## zinc telluride, biaxially strained by +0.75% in the (111) plane
hybrid DFT (HSE06) results
calculated direct band gap: 2.128 eV
measured: unstrained ZnTe (sphalerite, F-43m): band gap 2.25 eV (at Γ)

## ordered Ge₀.₆Si₀.₄ (space group R-3m, no. 166), biaxially strained by +1.5% in the (0001) plane
DFT (r2SCAN) results
strain component in the direction normal to (0001): -0.508 %

## Zr2N2Se (space group P-3m1)
WC results
calculated energy band gap: 0.30 eV

## pyroxene-type BiGaO₃, biaxially strained by -0.75% in the (010) plane
DFT (PBEsol) results
elastic strain energy: 0.587 meV atom⁻¹
average in-plane normal stress (+ tensile, − compressive): -0.921 GPa

## ordered Sn₀.₁₂₅Si₀.₈₇₅C (space group P-4m2, no. 115)
DFT (PBEsol) results
elastic constant C33: 357.6 GPa
elastic constant C44: 207.5 GPa
Poisson's ratio from the Hill-averaged bulk and shear moduli: 0.187
Vickers hardness H_V from an empirical formula: 24.95 GPa
longitudinal wave velocity of the polycrystalline aggregate: 10.49 km/s
polycrystalline transverse sound velocity: 6.509 km/s

## SrPtWO₆ (space group P312, no. 149)
PET-OMat-S (machine-learned potential) results
elastic constant C44: 33.57 GPa
Poisson's ratio from the Hill-averaged bulk and shear moduli: 0.324
longitudinal wave velocity of the polycrystalline aggregate: 4.508 km/s
polycrystalline transverse sound velocity: 2.301 km/s
Debye temperature (elastic): 313.2 K

## ordered Cd₀.₅Hg₀.₅Se₀.₂₅Te₀.₇₅ (space group R3m, no. 160)
hybrid DFT (HSE06) results
remark: doubtful: the gap is so narrow that the bands may be inverted
m_h* (harmonic average over directions): 0.084 m_e

## Bi₇SbO₁₂ (space group P1, no. 1)
TASK results
m_h* (harmonic average over directions): 1.187 m_e

## AgZnVS4 (space group I-4)
PBEsol+U results
average electron effective mass: 0.53 m_e

## Mg₂CdN₂ (space group I4/mmm, no. 139), in the Mg₂ZnN₂ lattice
DFT (r2SCAN) results
mean nearest-neighbour (NN) spacing: 1.967 Å
mean distance between the cadmium site and the 2 closest atoms: 1.953 Å

## Al5P3As2 (space group Imm2)
PET-OMAD-S (machine-learned potential) results
Debye temperature (elastic): 438.6 K

## CaZn₃Ga (space group I4mm, no. 107)
DFT (r2SCAN) results
calculated energy band gap: 0.00 eV

## BAl4N2As3 (space group I-4m2)
DFT (PBEsol) results
enthalpy of formation: -0.46 eV atom⁻¹

## ordered Ga₀.₅Al₀.₅BN₂ (space group Cm, no. 8), biaxially strained by -0.8% in the (100) plane
TPSSh results
calculated direct band gap: 4.901 eV

## Y₄LiZn (space group P4/mmm, no. 123)
MACE-MPA-0 (machine-learned potential) results
bulk modulus B_0: 35 GPa

## ordered AlAs₀.₅Sb₀.₅ (space group Pmn2₁, no. 31)
AK13 results
calculated direct band gap: 1.757 eV

## ordered Cd₂PbSe₁.₅S₀.₅Te (space group C2, no. 5)
DFT (PBEsol) results
enthalpy of formation: -0.38 eV atom⁻¹

## Sr2CaAu (space group P4mm)
DFT (r2SCAN) results
volume per atom: 37.3 Å³ per atom

## GaAl₂B₂N₅ (space group Cm, no. 8), shear strain of +3.6% between the [001] and [010] directions
PET-MAD-S 1.6 (machine-learned potential) results
remark: without LO-TO splitting
highest phonon wavenumber at q = 0 (without LO–TO splitting): 1017 1/cm

## Sr6S5Se (space group C2/m), +0.75% biaxial strain in the (001) plane
DFT (r2SCAN) results
volume per atom: 28.4 Å³ per atom

## NaIn₃P₂Se₂ (space group P-4m2, no. 115)
DFT (r2SCAN) results
volume per atom: 28.1 Å³ per atom

## Ba₂CaH₆ (space group Fm-3m, no. 225)
hybrid DFT (HSE06) results
enthalpy of formation: -0.40 eV atom⁻¹

## Ba₄AsSe₂F (space group P2/m, no. 10)
DFT-LDA results
remark: doubtful
average electron effective mass: 0.35 m_e

## Rb₂YScS₄ (space group P2/m, no. 10)
MACE-MPA-0 (machine-learned potential) results
Voigt–Reuss–Hill shear modulus: 26.68 GPa
isotropic Young's modulus in the Voigt–Reuss–Hill (VRH) scheme: 66.12 GPa
Poisson's ratio from the Hill-averaged bulk and shear moduli: 0.239
longitudinal wave velocity of the polycrystalline aggregate: 4.769 km/s
polycrystalline transverse sound velocity: 2.792 km/s
Debye temperature (elastic): 310.1 K